Computed values

[r2SCAN] W2OsN [P63/mmc], (0001) surface: surface energy = 2.33 J/m^2
[r2SCAN] NaMg4Ta4WRu2 [P4/mmm]: ρ = 8.90 g/cm3, formation energy ΔEcp relative to the most competing phases = 50 meV per atom, cohesive energy per atom = 5.19 eV atom⁻¹, D(EF) = 0.58 per eV per atom
[r2SCAN] YAgHfSe4(1 1 0) surface [No. 91]: E_vac − E_VBM = 5.68 eV
[r2SCAN+rVV10] MnBr3 [Fddd]: net magnetization = 0.00 μB per atom